First-principles data

Crystal	Symmetry	System	Functional	Remark	Isotropic ¹⁷⁷Hf hyperfine coupling a [MHz]	Axial ¹⁷⁷Hf hyperfine coupling b (A∥ = a + 2b) [MHz]
monoclinic HfO2	P21/c	Ca on Hf's site next to a vacancy of O, charge +1, spin 1/2, on the O site with 3 Hf at a mean 2.08 Å, about C1 symmetry, nucleus: Hf with 7 O at 2.04 to 2.23 Å, 2.23 Å from the atom with the most spin	PBEsol on HSE06 geometries	this charge is never the stable one; the isotropic part lacks core polarization	-14.3	-0.36